Simulation summary

crystal  symmetry  case  theory  energy of substitution [eV]
orthorhombic ordered Cd₀.₅Zn₀.₅S₀.₅Se₀.₅  Pmn2₁  Se-site Cl, 1 in every 8 substituted  GGA-PBEsol  0.87